First-principles data

r2SCAN+D3(BJ) gives Sr2ZnTe2F2 [P-4m2] (+3.6% biaxial strain in the (100) plane, other dimensions held) a computed band gap of 1.77 eV.

HSE06 hybrid DFT gives rhombohedral ordered Cd₀.₇₅Zn₀.₂₅Se [R3m, no. 160] (pressure: 1 GPa) a volume of 27.0 Å³/atom.

r2SCAN meta-GGA predicts that V2TiSiC4 [P3m1] (+0.75% uniaxial strain along [0001]) has a lowest optical phonon at the zone centre (negative if imaginary) of 102.2 cm⁻¹.

r2SCAN meta-GGA predicts that CsRbLi2Cl4 [Amm2] has a volume of 28.2 Å³/atom.